revTPSS run on YAuAgIn (space group F-43m) finished: volume = 20.4 Å³/atom
revTPSS run on hexagonal Laves phase zirconium dialuminide finished: volume = 17.4 Å³/atom
r2SCAN+SOC run on Ag2AuSr (space group R3m) finished: volume = 24.6 Å³/atom
PET-MAD-S 1.6 (machine-learned potential) run on KSbF6 (potassium hexafluoroantimonate) (space group Fm-3m) finished: volume = 22.9 Å³/atom
DFT (LDA) run on C2InSiTi4 (space group P-6m2) finished: volume = 13.3 Å³/atom
DFT-r2SCAN run on O6Sc2SnZn (space group R3) finished: volume = 11.6 Å³/atom
DFT-PBEsol run on C2CrNb (space group Pmm2) finished: volume = 9.7 Å³/atom
Stillinger-Weber (force field) run on Cd3S2Se2TeZn2 (space group Imm2) finished: volume = 25.6 Å³/atom
PET-OMAD-S+D3(BJ) (machine-learned potential) run on HfO3Zn (space group R3c) finished: volume = 11.2 Å³/atom
PET-OMat-S (machine-learned potential) run on Al8NP7 (space group P-4m2) finished: volume = 19.2 Å³/atom
MS0 run on Cl6SrTh (space group R-3) finished: volume = 33.0 Å³/atom
SOGGA run on Mg2ScSn (space group P4/mmm) finished: volume = 21.2 Å³/atom
DFT-PBEsol run on HfMoSn (space group I4mm) finished: volume = 18.8 Å³/atom
DFT-HSE06 run on As2CdMgSb2Si2 (space group C2) finished: volume = 26.8 Å³/atom
r2SCAN+rVV10 run on Al3PdPt2 (space group P4/mmm) finished: volume = 14.2 Å³/atom
DFT-r2SCAN run on Cu7P (space group Fm-3m) finished: volume = 11.6 Å³/atom